[r2SCAN meta-GGA] NiPt4 (space group I4/m), (101) surface, ending in Ni over Pt: work function = 4.9 eV
[r²SCAN+rVV10] La2Sb (space group I4/mmm), (110) surface, ending in La over LaSb: work function = 3.0 eV
[r2SCAN meta-GGA] L12 TiCo3, (110)-oriented surface, outermost layer half a plane of Co, subsurface TiCo: work function = 4.4 eV
[r2SCAN meta-GGA] VRhZn (space group P4/nmm), (101) surface, ending in VZn over 2 Rh: work function = 4.1 eV
[r2SCAN meta-GGA] Ti3MoN4 (space group Pm-3m), (310) surface, ending in half a plane of Ti2N2 over TiMoN2: work function = 3.0 eV
[r2SCAN meta-GGA] tetragonal Sc3MgRu2 (space group P4/mmm), (001)-oriented surface, outermost layer Sc, subsurface Ru: work function = 3.0 eV
[r2SCAN meta-GGA] cubic Na14LiBa14N6 (space group Fm-3m), (111)-oriented surface, outermost layer 3 Na, subsurface 3 Na and Ba: work function = 2.5 eV
[r2SCAN meta-GGA] rhombohedral Ba6Os2ON6 (space group R-3), (01-12)-oriented surface, outermost layer half a plane of O, subsurface 2 Ba: work function = 2.2 eV
[r2SCAN meta-GGA] MoSi2-type Zr2Pd (space group I4/mmm), (101) surface, ending in half a plane of Pd over Zr: work function = 3.9 eV
[r2SCAN meta-GGA] tetragonal Zr2Fe (space group I4/mcm), (211)-oriented surface, outermost layer Fe, subsurface Zr: work function = 3.8 eV
[r²SCAN+rVV10] tetragonal LaTe2 (space group P4/nmm), (111)-oriented surface, outermost layer La, subsurface Te: work function = 4.2 eV
[r2SCAN meta-GGA] tetragonal YCr4Al8 (space group I4/mmm), (101)-oriented surface, outermost layer YCr2Al2, subsurface Al: work function = 3.9 eV
[r2SCAN meta-GGA] trigonal Ba6NiPd (space group P-31c), (0001)-oriented surface, outermost layer 3 Ba, subsurface Ni: work function = 2.4 eV
[r2SCAN meta-GGA] orthorhombic YPd (space group Cmcm), (010)-oriented surface, outermost layer Y, subsurface Pd: work function = 3.0 eV
[r2SCAN meta-GGA] orthorhombic Rh5Ge3 (space group Pbam), (100)-oriented surface, outermost layer 2 Rh, subsurface Ge: work function = 4.5 eV
[r2SCAN meta-GGA] Fe5CoGe6 (space group P2/m), (010) surface, ending in 4 Ge over Fe5CoGe2: work function = 4.9 eV
[r2SCAN meta-GGA] orthorhombic SrAuAl2 (space group Cmcm), (100)-oriented surface, outermost layer SrAuAl2, subsurface SrAuAl2: work function = 4.0 eV
[r2SCAN meta-GGA] hexagonal ordered Ti2In0.5Ga0.5N (space group P-6m2), (10-10)-oriented surface, outermost layer In (out of Ti2In), subsurface 2 Ti (out of Ti2Ga) and 2 N: work function = 3.8 eV
[r2SCAN meta-GGA] hexagonal CaRh3B2 (space group P6/mmm), (0001)-oriented surface, outermost layer half a plane of CaB2, subsurface 3 Rh: work function = 3.2 eV
[r2SCAN meta-GGA] HfRuIrGa (space group F-43m), (110) surface, ending in HfRuIrGa over HfRuIrGa: work function = 4.5 eV
[r2SCAN meta-GGA] UCu2Ge2 (space group I4/mmm), (103) surface, ending in Cu over Ge: work function = 4.0 eV
[r2SCAN meta-GGA] rock-salt ScSe (space group Fm-3m), (100)-oriented surface, outermost layer ScSe, subsurface ScSe: work function = 3.1 eV
[r2SCAN meta-GGA] tetragonal NdMgSn (space group I4/mmm), (101)-oriented surface, outermost layer Mg, subsurface Nd: work function = 3.4 eV
[r2SCAN meta-GGA] orthorhombic ZrPtGe (space group Pnma), (100)-oriented surface, outermost layer Zr, subsurface Pt: work function = 3.0 eV
[r2SCAN meta-GGA] tetragonal SrAg2Sn2 (space group I4/mmm), (001)-oriented surface, outermost layer Sn, subsurface 2 Ag: work function = 4.3 eV
[r2SCAN meta-GGA] monoclinic Cr3Se4 (space group C2/m), (001)-oriented surface, outermost layer Cr, subsurface Se: work function = 3.9 eV
[r²SCAN+rVV10] orthorhombic Sc3Sb2Te (space group Immm), (011)-oriented surface, outermost layer half a plane of Te, subsurface Sc: work function = 3.9 eV
[r2SCAN meta-GGA] tetragonal YScIr2 (space group P4/mmm), (102)-oriented surface, outermost layer Ir, subsurface YSc: work function = 3.9 eV
[r2SCAN meta-GGA] cubic EuHg (space group Pm-3m), (111)-oriented surface, outermost layer Eu, subsurface Hg: work function = 2.4 eV
[r2SCAN meta-GGA] tetragonal Ca5Pt3 (space group I4/mcm), (110)-oriented surface, outermost layer half a plane of Ca, subsurface Pt: work function = 2.7 eV
[r2SCAN meta-GGA] tetragonal Sc3Pt2Au (space group P4/mmm), (001)-oriented surface, outermost layer Au, subsurface Sc: work function = 4.5 eV
[r2SCAN meta-GGA] rhombohedral Bi6SeO12 (space group R-3), (10-11)-oriented surface, outermost layer O, subsurface Se: work function = 5.4 eV